Q: What does r²SCAN+SOC give for the point defect Va_Ru^0 (5-fold site) in tetragonal Ru2LaSb2 (space group P4/nmm) (30-site supercell, all Δμ = 0 relative to the elemental phases) (remark: doubtful: it includes the strain energy of another functional's geometry)?
A: The E_f is 0.12 eV.

Task: estimate the r²SCAN result for the (110) surface of Zr2TiCu (space group P4/mmm) (8.7 Å film).
Answer: E_surf 1.73 J/m^2

Task: estimate the PET-OMAD-S (machine-learned potential) result for the monoclinic Al4CuPt(001) surface (space group C2/m) (7.0 Å thin film).
Answer: E_surf 1.82 J/m^2

Task: estimate the PBEsol result for monoclinic FeRhLa2Si4 (space group Pm).
Answer: V/N 18.0 A^3/atom

Task: estimate the PBEsol result for hexagonal In2Pt4YCa (space group P-6m2).
Answer: bulk modulus K 121 GPa

Q: What does LDA give for the point defect Sr_La in trigonal LuLaCs2S4 (space group P-3m1) (substitution level 1/4)?
A: The calculated maximum gap around the Fermi energy is 2.125 eV and the calculated HOMO-LUMO energy gap ΔE_HL is 0.000 eV.

Task: estimate the SevenNet-l3i5 (machine-learned potential) result for Sc5SnTe5 (space group C2/m).
Answer: bulk modulus K 45 GPa

Task: estimate the r²SCAN result for rhombohedral Sn6AuCo (space group R-3).
Answer: density of states within about 0.2 eV of the Fermi energy 0.504 states/eV per atom

Q: What does PBEsol give for the point defect Va_In^0 in cubic In3BN4 (space group P-43m) (supercell size: 64 atoms)?
A: The density of states within about 0.4 eV of the Fermi energy is 0.258 states/eV per atom.

Task: estimate the rVV10 result for the point defect Te_Se in monoclinic ordered PdSe0.5S1.5 (space group P21) (substitution level 1/4).
Answer: density of states within about 0.4 eV of the Fermi energy 0.224 states/eV per atom

Task: estimate the r²SCAN+D3(BJ) result for WMoS3Se (space group Cm).
Answer: cell length a 12.69 Å, unit-cell parameter b 3.202 Å and c lattice constant 5.545 Å

Q: What does HSE06 give for the tetragonal Nb2HfSi2(101) surface (space group P4/mbm) (10.8 Å thin film)?
A: The density of states within about 0.2 eV of the Fermi energy is 0.388 states/eV per atom.

Q: What does HSE06 give for the point defect Va_Ti^0 in cubic GaTi3 (space group Pm-3n) (supercell size: 32 atoms, chemical potential limit: Ti-rich) (remark: doubtful: it includes the strain energy of another functional's geometry)?
A: The E_f is 1.88 eV.

Task: estimate the HSE06 result for the monoclinic Ga2CdGeO6(001) surface (space group C2/c) (10.5 Å thin film).
Answer: EA 4.81 eV

Q: What does HSE06 give for monoclinic PbLiNaK2O4 (space group Cm)?
A: The theoretical density is 4.601 g/cm3, the mean NN distance is 2.183 Å, the cell length a is 13.12 Å, the unit-cell parameter b is 3.443 Å, the c lattice constant is 6.581 Å and the interaxial angle β in the conventional cell is 112.9 deg.

Task: estimate the r²SCAN result for the cubic CoFe2Ge(110) surface (space group F-43m) (4.0 Å thin film).
Answer: mean NN distance 2.401 Å, vertical distance between the film's topmost and bottommost nuclei 2.289 Å and minimum nearest-neighbour distance 2.374 Å